Calculated properties

LaBiThO2 (I4mm), temperature: 300
functional: Boltzmann equation in PET-MAD, on a structure that the potential relaxed and DFT didn't
mean lattice thermal conductivity at 300 K by the Boltzmann equation in a learned potential: 6.80 W/(m K)
lattice thermal conductivity in its best direction at 300 K by the Boltzmann equation in a learned potential: 8.72 W/(m K)
lattice thermal conductivity in its worst direction at 300 K by the Boltzmann equation in a learned potential: 2.98 W/(m K)
ratio of the best direction's lattice thermal conductivity to the worst's at 300 K by the Boltzmann equation in a learned potential: 2.92
mean lattice thermal conductivity with one isotope of each element at 300 K by the Boltzmann equation in a learned potential: 6.81 W/(m K)
mean width of the phonons, as a share of their frequency, at 300 K by the Boltzmann equation in a learned potential: 1.10 %

Li<sub>8</sub>ZrW<sub>6</sub>N<sub>12</sub> (P-31m), temperature: 300
functional: Boltzmann equation in PET-MAD, on a structure that the potential relaxed and DFT didn't
mean lattice thermal conductivity at 300 K by the Boltzmann equation in a learned potential: 32.32 W/(m K)
lattice thermal conductivity in its best direction at 300 K by the Boltzmann equation in a learned potential: 45.88 W/(m K)
lattice thermal conductivity in its worst direction at 300 K by the Boltzmann equation in a learned potential: 5.18 W/(m K)
ratio of the best direction's lattice thermal conductivity to the worst's at 300 K by the Boltzmann equation in a learned potential: 8.85
mean lattice thermal conductivity with one isotope of each element at 300 K by the Boltzmann equation in a learned potential: 34.26 W/(m K)
mean width of the phonons, as a share of their frequency, at 300 K by the Boltzmann equation in a learned potential: 0.47 %

TaSbO5 (Cc), temperature: 300
functional: Boltzmann equation in PET-MAD, on a structure that the potential relaxed and DFT didn't
mean lattice thermal conductivity at 300 K by the Boltzmann equation in a learned potential: 13.54 W/(m K)
lattice thermal conductivity in its best direction at 300 K by the Boltzmann equation in a learned potential: 17.29 W/(m K)
lattice thermal conductivity in its worst direction at 300 K by the Boltzmann equation in a learned potential: 10.29 W/(m K)
ratio of the best direction's lattice thermal conductivity to the worst's at 300 K by the Boltzmann equation in a learned potential: 1.68
mean lattice thermal conductivity with one isotope of each element at 300 K by the Boltzmann equation in a learned potential: 13.56 W/(m K)
mean width of the phonons, as a share of their frequency, at 300 K by the Boltzmann equation in a learned potential: 1.20 %

ordered Sn<sub>0.5</sub>Ge<sub>0.5</sub>Se<sub>2</sub> (P4<sub>1</sub>22), temperature: 300
functional: Boltzmann equation in PET-MAD, on a structure that the potential relaxed and DFT didn't
mean lattice thermal conductivity at 300 K by the Boltzmann equation in a learned potential: 2.13 W/(m K)
lattice thermal conductivity in its best direction at 300 K by the Boltzmann equation in a learned potential: 2.25 W/(m K)
lattice thermal conductivity in its worst direction at 300 K by the Boltzmann equation in a learned potential: 2.07 W/(m K)
ratio of the best direction's lattice thermal conductivity to the worst's at 300 K by the Boltzmann equation in a learned potential: 1.09
mean lattice thermal conductivity with one isotope of each element at 300 K by the Boltzmann equation in a learned potential: 2.15 W/(m K)
mean width of the phonons, as a share of their frequency, at 300 K by the Boltzmann equation in a learned potential: 3.10 %

ZnBeSe<sub>2</sub> (I-42d), temperature: 300
functional: Boltzmann equation in PET-MAD, on a structure that the potential relaxed and DFT didn't
mean lattice thermal conductivity at 300 K by the Boltzmann equation in a learned potential: 18.37 W/(m K)
lattice thermal conductivity in its best direction at 300 K by the Boltzmann equation in a learned potential: 18.72 W/(m K)
lattice thermal conductivity in its worst direction at 300 K by the Boltzmann equation in a learned potential: 17.67 W/(m K)
ratio of the best direction's lattice thermal conductivity to the worst's at 300 K by the Boltzmann equation in a learned potential: 1.06
mean lattice thermal conductivity with one isotope of each element at 300 K by the Boltzmann equation in a learned potential: 19.86 W/(m K)
mean width of the phonons, as a share of their frequency, at 300 K by the Boltzmann equation in a learned potential: 0.51 %

spinel magnesium cobaltite, temperature: 300
functional: Boltzmann equation in PET-MAD, on a structure that the potential relaxed and DFT didn't
mean lattice thermal conductivity at 300 K by the Boltzmann equation in a learned potential: 73.74 W/(m K)
lattice thermal conductivity in its best direction at 300 K by the Boltzmann equation in a learned potential: 73.74 W/(m K)
lattice thermal conductivity in its worst direction at 300 K by the Boltzmann equation in a learned potential: 73.74 W/(m K)
ratio of the best direction's lattice thermal conductivity to the worst's at 300 K by the Boltzmann equation in a learned potential: 1.00
mean lattice thermal conductivity with one isotope of each element at 300 K by the Boltzmann equation in a learned potential: 74.63 W/(m K)
mean width of the phonons, as a share of their frequency, at 300 K by the Boltzmann equation in a learned potential: 0.39 %

gallium tantalate (GaTaO<sub>4</sub>) (I4<sub>1</sub>md), temperature: 300
functional: Boltzmann equation in PET-MAD, on a structure that the potential relaxed and DFT didn't
mean lattice thermal conductivity at 300 K by the Boltzmann equation in a learned potential: 7.69 W/(m K)
lattice thermal conductivity in its best direction at 300 K by the Boltzmann equation in a learned potential: 9.30 W/(m K)
lattice thermal conductivity in its worst direction at 300 K by the Boltzmann equation in a learned potential: 6.89 W/(m K)
ratio of the best direction's lattice thermal conductivity to the worst's at 300 K by the Boltzmann equation in a learned potential: 1.35
mean lattice thermal conductivity with one isotope of each element at 300 K by the Boltzmann equation in a learned potential: 7.71 W/(m K)
mean width of the phonons, as a share of their frequency, at 300 K by the Boltzmann equation in a learned potential: 2.67 %

CaSn2P2 (R-3m), temperature: 300
functional: Boltzmann equation in PET-MAD, on a structure that the potential relaxed and DFT didn't
mean lattice thermal conductivity at 300 K by the Boltzmann equation in a learned potential: 5.40 W/(m K)
lattice thermal conductivity in its best direction at 300 K by the Boltzmann equation in a learned potential: 6.77 W/(m K)
lattice thermal conductivity in its worst direction at 300 K by the Boltzmann equation in a learned potential: 2.67 W/(m K)
ratio of the best direction's lattice thermal conductivity to the worst's at 300 K by the Boltzmann equation in a learned potential: 2.54
mean lattice thermal conductivity with one isotope of each element at 300 K by the Boltzmann equation in a learned potential: 5.75 W/(m K)
mean width of the phonons, as a share of their frequency, at 300 K by the Boltzmann equation in a learned potential: 1.10 %

PtSnSe (Pca2<sub>1</sub>), temperature: 300
functional: Boltzmann equation in PET-MAD, on a structure that the potential relaxed and DFT didn't
mean lattice thermal conductivity at 300 K by the Boltzmann equation in a learned potential: 11.72 W/(m K)
lattice thermal conductivity in its best direction at 300 K by the Boltzmann equation in a learned potential: 12.33 W/(m K)
lattice thermal conductivity in its worst direction at 300 K by the Boltzmann equation in a learned potential: 10.55 W/(m K)
ratio of the best direction's lattice thermal conductivity to the worst's at 300 K by the Boltzmann equation in a learned potential: 1.17
mean lattice thermal conductivity with one isotope of each element at 300 K by the Boltzmann equation in a learned potential: 11.96 W/(m K)
mean width of the phonons, as a share of their frequency, at 300 K by the Boltzmann equation in a learned potential: 0.44 %

ZnBe<sub>2</sub>S<sub>3</sub> (Imm2), temperature: 300
functional: Boltzmann equation in PET-MAD, on a structure that the potential relaxed and DFT didn't
mean lattice thermal conductivity at 300 K by the Boltzmann equation in a learned potential: 30.29 W/(m K)
lattice thermal conductivity in its best direction at 300 K by the Boltzmann equation in a learned potential: 35.43 W/(m K)
lattice thermal conductivity in its worst direction at 300 K by the Boltzmann equation in a learned potential: 26.78 W/(m K)
ratio of the best direction's lattice thermal conductivity to the worst's at 300 K by the Boltzmann equation in a learned potential: 1.32
mean lattice thermal conductivity with one isotope of each element at 300 K by the Boltzmann equation in a learned potential: 31.84 W/(m K)
mean width of the phonons, as a share of their frequency, at 300 K by the Boltzmann equation in a learned potential: 0.57 %

LiNi<sub>3</sub>CoO<sub>8</sub> (R-3m), temperature: 300
functional: Boltzmann equation in PET-MAD, on a structure that the potential relaxed and DFT didn't
mean lattice thermal conductivity at 300 K by the Boltzmann equation in a learned potential: 29.69 W/(m K)
lattice thermal conductivity in its best direction at 300 K by the Boltzmann equation in a learned potential: 32.42 W/(m K)
lattice thermal conductivity in its worst direction at 300 K by the Boltzmann equation in a learned potential: 24.24 W/(m K)
ratio of the best direction's lattice thermal conductivity to the worst's at 300 K by the Boltzmann equation in a learned potential: 1.34
mean lattice thermal conductivity with one isotope of each element at 300 K by the Boltzmann equation in a learned potential: 30.61 W/(m K)
mean width of the phonons, as a share of their frequency, at 300 K by the Boltzmann equation in a learned potential: 1.10 %

orthorhombic zinc germanium nitride (Pna2<sub>1</sub>), temperature: 300
functional: Boltzmann equation in PET-MAD, on a structure that the potential relaxed and DFT didn't
mean lattice thermal conductivity at 300 K by the Boltzmann equation in a learned potential: 66.43 W/(m K)
lattice thermal conductivity in its best direction at 300 K by the Boltzmann equation in a learned potential: 70.20 W/(m K)
lattice thermal conductivity in its worst direction at 300 K by the Boltzmann equation in a learned potential: 63.56 W/(m K)
ratio of the best direction's lattice thermal conductivity to the worst's at 300 K by the Boltzmann equation in a learned potential: 1.10
mean lattice thermal conductivity with one isotope of each element at 300 K by the Boltzmann equation in a learned potential: 72.50 W/(m K)
mean width of the phonons, as a share of their frequency, at 300 K by the Boltzmann equation in a learned potential: 0.71 %

Zn<sub>2</sub>NI (Pbca), temperature: 300
functional: Boltzmann equation in PET-MAD, on a structure that the potential relaxed and DFT didn't
mean lattice thermal conductivity at 300 K by the Boltzmann equation in a learned potential: 1.29 W/(m K)
lattice thermal conductivity in its best direction at 300 K by the Boltzmann equation in a learned potential: 1.47 W/(m K)
lattice thermal conductivity in its worst direction at 300 K by the Boltzmann equation in a learned potential: 1.18 W/(m K)
ratio of the best direction's lattice thermal conductivity to the worst's at 300 K by the Boltzmann equation in a learned potential: 1.24
mean lattice thermal conductivity with one isotope of each element at 300 K by the Boltzmann equation in a learned potential: 1.39 W/(m K)
mean width of the phonons, as a share of their frequency, at 300 K by the Boltzmann equation in a learned potential: 7.22 %

Tl2TeO6 (P321), temperature: 300, grain: 50
functional: Boltzmann equation in PET-MAD, on a structure that the potential relaxed and DFT didn't
mean lattice thermal conductivity at 300 K by the Boltzmann equation in a learned potential: 2.60 W/(m K)
lattice thermal conductivity in its best direction at 300 K by the Boltzmann equation in a learned potential: 2.87 W/(m K)
lattice thermal conductivity in its worst direction at 300 K by the Boltzmann equation in a learned potential: 2.46 W/(m K)
ratio of the best direction's lattice thermal conductivity to the worst's at 300 K by the Boltzmann equation in a learned potential: 1.17
mean lattice thermal conductivity with one isotope of each element at 300 K by the Boltzmann equation in a learned potential: 2.62 W/(m K)
mean width of the phonons, as a share of their frequency, at 300 K by the Boltzmann equation in a learned potential: 2.30 %

ilmenite-type potassium metaantimonate, temperature: 300
functional: Boltzmann equation in PET-MAD, on a structure that the potential relaxed and DFT didn't
mean lattice thermal conductivity at 300 K by the Boltzmann equation in a learned potential: 6.08 W/(m K)
lattice thermal conductivity in its best direction at 300 K by the Boltzmann equation in a learned potential: 7.54 W/(m K)
lattice thermal conductivity in its worst direction at 300 K by the Boltzmann equation in a learned potential: 3.16 W/(m K)
ratio of the best direction's lattice thermal conductivity to the worst's at 300 K by the Boltzmann equation in a learned potential: 2.38
mean lattice thermal conductivity with one isotope of each element at 300 K by the Boltzmann equation in a learned potential: 6.11 W/(m K)
mean width of the phonons, as a share of their frequency, at 300 K by the Boltzmann equation in a learned potential: 1.67 %

Tb4Ga2O9 (P21/c), temperature: 300
functional: Boltzmann equation in PET-OMat, on a structure that the potential relaxed and DFT didn't
mean lattice thermal conductivity at 300 K by the Boltzmann equation in a learned potential: 1.81 W/(m K)
lattice thermal conductivity in its best direction at 300 K by the Boltzmann equation in a learned potential: 2.09 W/(m K)
lattice thermal conductivity in its worst direction at 300 K by the Boltzmann equation in a learned potential: 1.58 W/(m K)
ratio of the best direction's lattice thermal conductivity to the worst's at 300 K by the Boltzmann equation in a learned potential: 1.32
mean lattice thermal conductivity with one isotope of each element at 300 K by the Boltzmann equation in a learned potential: 1.81 W/(m K)
mean width of the phonons, as a share of their frequency, at 300 K by the Boltzmann equation in a learned potential: 3.90 %

Fe8OsAl6Si9 (P-1), temperature: 300
functional: Boltzmann equation in PET-MAD, on a structure that the potential relaxed and DFT didn't
mean lattice thermal conductivity at 300 K by the Boltzmann equation in a learned potential: 5.49 W/(m K)
lattice thermal conductivity in its best direction at 300 K by the Boltzmann equation in a learned potential: 6.17 W/(m K)
lattice thermal conductivity in its worst direction at 300 K by the Boltzmann equation in a learned potential: 4.95 W/(m K)
ratio of the best direction's lattice thermal conductivity to the worst's at 300 K by the Boltzmann equation in a learned potential: 1.25
mean lattice thermal conductivity with one isotope of each element at 300 K by the Boltzmann equation in a learned potential: 5.54 W/(m K)
mean width of the phonons, as a share of their frequency, at 300 K by the Boltzmann equation in a learned potential: 1.00 %

CsSr<sub>10</sub>SnSb<sub>9</sub> (Iba2), temperature: 300
functional: Boltzmann equation in PET-MAD, on a structure that the potential relaxed and DFT didn't
mean lattice thermal conductivity at 300 K by the Boltzmann equation in a learned potential: 0.32 W/(m K)
lattice thermal conductivity in its best direction at 300 K by the Boltzmann equation in a learned potential: 0.34 W/(m K)
lattice thermal conductivity in its worst direction at 300 K by the Boltzmann equation in a learned potential: 0.28 W/(m K)
ratio of the best direction's lattice thermal conductivity to the worst's at 300 K by the Boltzmann equation in a learned potential: 1.21
mean lattice thermal conductivity with one isotope of each element at 300 K by the Boltzmann equation in a learned potential: 0.32 W/(m K)
mean width of the phonons, as a share of their frequency, at 300 K by the Boltzmann equation in a learned potential: 5.67 %

Cu<sub>2</sub>CdO<sub>4</sub> (I4<sub>1</sub>/a), temperature: 300
functional: Boltzmann equation in PET-MAD, on a structure that the potential relaxed and DFT didn't
mean lattice thermal conductivity at 300 K by the Boltzmann equation in a learned potential: 8.22 W/(m K)
lattice thermal conductivity in its best direction at 300 K by the Boltzmann equation in a learned potential: 8.50 W/(m K)
lattice thermal conductivity in its worst direction at 300 K by the Boltzmann equation in a learned potential: 8.08 W/(m K)
ratio of the best direction's lattice thermal conductivity to the worst's at 300 K by the Boltzmann equation in a learned potential: 1.05
mean lattice thermal conductivity with one isotope of each element at 300 K by the Boltzmann equation in a learned potential: 8.32 W/(m K)
mean width of the phonons, as a share of their frequency, at 300 K by the Boltzmann equation in a learned potential: 1.64 %

Ag<sub>2</sub>NiTeO<sub>5</sub> (P-1), temperature: 300
functional: Boltzmann equation in PET-OMat, on a structure that the potential relaxed and DFT didn't
mean lattice thermal conductivity at 300 K by the Boltzmann equation in a learned potential: 0.83 W/(m K)
lattice thermal conductivity in its best direction at 300 K by the Boltzmann equation in a learned potential: 1.26 W/(m K)
lattice thermal conductivity in its worst direction at 300 K by the Boltzmann equation in a learned potential: 0.53 W/(m K)
ratio of the best direction's lattice thermal conductivity to the worst's at 300 K by the Boltzmann equation in a learned potential: 2.38
mean lattice thermal conductivity with one isotope of each element at 300 K by the Boltzmann equation in a learned potential: 0.83 W/(m K)
mean width of the phonons, as a share of their frequency, at 300 K by the Boltzmann equation in a learned potential: 5.42 %

La2CuO4 (I4/mmm), temperature: 300
functional: Boltzmann equation in PET-MAD, on a structure that the potential relaxed and DFT didn't
mean lattice thermal conductivity at 300 K by the Boltzmann equation in a learned potential: 4.58 W/(m K)
lattice thermal conductivity in its best direction at 300 K by the Boltzmann equation in a learned potential: 5.61 W/(m K)
lattice thermal conductivity in its worst direction at 300 K by the Boltzmann equation in a learned potential: 2.53 W/(m K)
ratio of the best direction's lattice thermal conductivity to the worst's at 300 K by the Boltzmann equation in a learned potential: 2.21
mean lattice thermal conductivity with one isotope of each element at 300 K by the Boltzmann equation in a learned potential: 4.59 W/(m K)
mean width of the phonons, as a share of their frequency, at 300 K by the Boltzmann equation in a learned potential: 6.08 %

Sr<sub>3</sub>Ir<sub>2</sub>O<sub>8</sub> (P-62c), temperature: 300
functional: Boltzmann equation in PET-OMat, on a structure that the potential relaxed and DFT didn't
remark: without scattering by spins
mean lattice thermal conductivity at 300 K by the Boltzmann equation in a learned potential: 3.91 W/(m K)
mean lattice thermal conductivity with one isotope of each element at 300 K by the Boltzmann equation in a learned potential: 4.05 W/(m K)

ZnAlRhO<sub>4</sub> (Imma), temperature: 300
functional: Boltzmann equation in PET-MAD, on a structure that the potential relaxed and DFT didn't
mean lattice thermal conductivity at 300 K by the Boltzmann equation in a learned potential: 34.80 W/(m K)
lattice thermal conductivity in its best direction at 300 K by the Boltzmann equation in a learned potential: 36.54 W/(m K)
lattice thermal conductivity in its worst direction at 300 K by the Boltzmann equation in a learned potential: 31.94 W/(m K)
ratio of the best direction's lattice thermal conductivity to the worst's at 300 K by the Boltzmann equation in a learned potential: 1.14
mean lattice thermal conductivity with one isotope of each element at 300 K by the Boltzmann equation in a learned potential: 35.67 W/(m K)
mean width of the phonons, as a share of their frequency, at 300 K by the Boltzmann equation in a learned potential: 0.83 %

NiSnO3 (R-3), temperature: 300
functional: Boltzmann equation in PET-OMat, on a structure that the potential relaxed and DFT didn't
mean lattice thermal conductivity at 300 K by the Boltzmann equation in a learned potential: 10.97 W/(m K)
lattice thermal conductivity in its best direction at 300 K by the Boltzmann equation in a learned potential: 11.25 W/(m K)
lattice thermal conductivity in its worst direction at 300 K by the Boltzmann equation in a learned potential: 10.83 W/(m K)
ratio of the best direction's lattice thermal conductivity to the worst's at 300 K by the Boltzmann equation in a learned potential: 1.04
mean lattice thermal conductivity with one isotope of each element at 300 K by the Boltzmann equation in a learned potential: 11.18 W/(m K)
mean width of the phonons, as a share of their frequency, at 300 K by the Boltzmann equation in a learned potential: 1.61 %

Cs<sub>2</sub>Ni<sub>2</sub>W<sub>3</sub>O<sub>12</sub> (P2<sub>1</sub>3), temperature: 300
functional: Boltzmann equation in PET-OMat, on a structure that the potential relaxed and DFT didn't
remark: without scattering by spins
mean lattice thermal conductivity at 300 K by the Boltzmann equation in a learned potential: 0.70 W/(m K)
lattice thermal conductivity in its best direction at 300 K by the Boltzmann equation in a learned potential: 0.70 W/(m K)
lattice thermal conductivity in its worst direction at 300 K by the Boltzmann equation in a learned potential: 0.70 W/(m K)
ratio of the best direction's lattice thermal conductivity to the worst's at 300 K by the Boltzmann equation in a learned potential: 1.00
mean lattice thermal conductivity with one isotope of each element at 300 K by the Boltzmann equation in a learned potential: 0.70 W/(m K)
lattice thermal conductivity along a at 300 K by the Boltzmann equation in a learned potential: 0.70 W/(m K)

KNaHF (R3m), temperature: 300
functional: Boltzmann equation in PET-MAD, on a structure that the potential relaxed and DFT didn't
mean lattice thermal conductivity at 300 K by the Boltzmann equation in a learned potential: 1.97 W/(m K)
lattice thermal conductivity in its best direction at 300 K by the Boltzmann equation in a learned potential: 2.08 W/(m K)
lattice thermal conductivity in its worst direction at 300 K by the Boltzmann equation in a learned potential: 1.91 W/(m K)
ratio of the best direction's lattice thermal conductivity to the worst's at 300 K by the Boltzmann equation in a learned potential: 1.09
mean lattice thermal conductivity with one isotope of each element at 300 K by the Boltzmann equation in a learned potential: 1.97 W/(m K)
mean width of the phonons, as a share of their frequency, at 300 K by the Boltzmann equation in a learned potential: 7.50 %

Ba<sub>2</sub>Si<sub>5</sub>N<sub>8</sub> (Pmn2<sub>1</sub>), temperature: 300
functional: Boltzmann equation in PET-MAD, on a structure that the potential relaxed and DFT didn't
mean lattice thermal conductivity at 300 K by the Boltzmann equation in a learned potential: 8.90 W/(m K)
mean lattice thermal conductivity with one isotope of each element at 300 K by the Boltzmann equation in a learned potential: 9.01 W/(m K)
mean width of the phonons, as a share of their frequency, at 300 K by the Boltzmann equation in a learned potential: 0.74 %
share of the lattice thermal conductivity that is tunnelling between modes at 300 K by the Boltzmann equation in a learned potential: 5.07 %
share of the heat-carrying phonons' scattering that is by four-phonon collisions at 300 K by the Boltzmann equation in a learned potential: 3.5 %
free path beyond which half of the heat is carried at 300 K by the Boltzmann equation in a learned potential: 73.9 nm

CuPO<sub>3</sub> (P2<sub>1</sub>2<sub>1</sub>2<sub>1</sub>), temperature: 300
functional: Boltzmann equation in PET-MAD, on a structure that the potential relaxed and DFT didn't
mean lattice thermal conductivity at 300 K by the Boltzmann equation in a learned potential: 1.41 W/(m K)
lattice thermal conductivity in its best direction at 300 K by the Boltzmann equation in a learned potential: 1.74 W/(m K)
lattice thermal conductivity in its worst direction at 300 K by the Boltzmann equation in a learned potential: 1.11 W/(m K)
ratio of the best direction's lattice thermal conductivity to the worst's at 300 K by the Boltzmann equation in a learned potential: 1.57
mean lattice thermal conductivity with one isotope of each element at 300 K by the Boltzmann equation in a learned potential: 1.41 W/(m K)
mean width of the phonons, as a share of their frequency, at 300 K by the Boltzmann equation in a learned potential: 3.40 %

Rb4Zn6Ga4SnSb12 (I-43m), temperature: 300
functional: Boltzmann equation in PET-MAD, on a structure that the potential relaxed and DFT didn't
mean lattice thermal conductivity at 300 K by the Boltzmann equation in a learned potential: 1.77 W/(m K)
lattice thermal conductivity in its best direction at 300 K by the Boltzmann equation in a learned potential: 1.77 W/(m K)
lattice thermal conductivity in its worst direction at 300 K by the Boltzmann equation in a learned potential: 1.77 W/(m K)
ratio of the best direction's lattice thermal conductivity to the worst's at 300 K by the Boltzmann equation in a learned potential: 1.00
mean lattice thermal conductivity with one isotope of each element at 300 K by the Boltzmann equation in a learned potential: 1.78 W/(m K)
mean width of the phonons, as a share of their frequency, at 300 K by the Boltzmann equation in a learned potential: 1.42 %

Be<sub>2</sub>PtS<sub>3</sub> (P-4m2), temperature: 300
functional: Boltzmann equation in PET-MAD, on a structure that the potential relaxed and DFT didn't
mean lattice thermal conductivity at 300 K by the Boltzmann equation in a learned potential: 42.36 W/(m K)
lattice thermal conductivity in its best direction at 300 K by the Boltzmann equation in a learned potential: 56.77 W/(m K)
lattice thermal conductivity in its worst direction at 300 K by the Boltzmann equation in a learned potential: 13.53 W/(m K)
ratio of the best direction's lattice thermal conductivity to the worst's at 300 K by the Boltzmann equation in a learned potential: 4.19
mean lattice thermal conductivity with one isotope of each element at 300 K by the Boltzmann equation in a learned potential: 43.97 W/(m K)
mean width of the phonons, as a share of their frequency, at 300 K by the Boltzmann equation in a learned potential: 0.37 %

chalcopyrite zinc germanium arsenide, temperature: 300
functional: Boltzmann equation in PET-MAD, on a structure that the potential relaxed and DFT didn't
mean lattice thermal conductivity at 300 K by the Boltzmann equation in a learned potential: 21.49 W/(m K)
lattice thermal conductivity in its best direction at 300 K by the Boltzmann equation in a learned potential: 21.54 W/(m K)
lattice thermal conductivity in its worst direction at 300 K by the Boltzmann equation in a learned potential: 21.47 W/(m K)
ratio of the best direction's lattice thermal conductivity to the worst's at 300 K by the Boltzmann equation in a learned potential: 1.00
mean lattice thermal conductivity with one isotope of each element at 300 K by the Boltzmann equation in a learned potential: 22.34 W/(m K)
mean width of the phonons, as a share of their frequency, at 300 K by the Boltzmann equation in a learned potential: 0.60 %
experimental value: thermal conductivity 0.11 W/(cm K) (300 K)

Au<sub>3</sub>NbTe<sub>3</sub>Se (R3m), temperature: 300
functional: Boltzmann equation in PET-MAD, on a structure that the potential relaxed and DFT didn't
mean lattice thermal conductivity at 300 K by the Boltzmann equation in a learned potential: 1.11 W/(m K)
lattice thermal conductivity in its best direction at 300 K by the Boltzmann equation in a learned potential: 1.15 W/(m K)
lattice thermal conductivity in its worst direction at 300 K by the Boltzmann equation in a learned potential: 1.09 W/(m K)
ratio of the best direction's lattice thermal conductivity to the worst's at 300 K by the Boltzmann equation in a learned potential: 1.05
mean lattice thermal conductivity with one isotope of each element at 300 K by the Boltzmann equation in a learned potential: 1.12 W/(m K)
mean width of the phonons, as a share of their frequency, at 300 K by the Boltzmann equation in a learned potential: 4.78 %